First-principles data

optPBE-vdW predicts that monoclinic ordered Zn0.5Hg0.5O [#15] (-4.5% biaxial strain in the (001) plane) has a volume of 13.6 Å³ per atom.
SOGGA gives tetragonal CuAgCoBr4 [#82] (+3% uniaxial strain along [110]) a volume of 26.1 Å³ per atom.